Simulation summary

[rev-vdW-DF2 on r2SCAN+rVV10 geometries] single S atom on a freestanding 1H-WSe2 monolayer with one Se vacancy in the top surface (remark: r2SCAN+rVV10 missed the one such barrier measured; bonds of the sheet break open; the atom probably desorbs more easily than it passes; partly strain, at r2SCAN+rVV10's lattice constant): permeation barrier from above, referenced to the landing site = 6.75 eV, permeation barrier from below, referenced to the landing site = 2.08 eV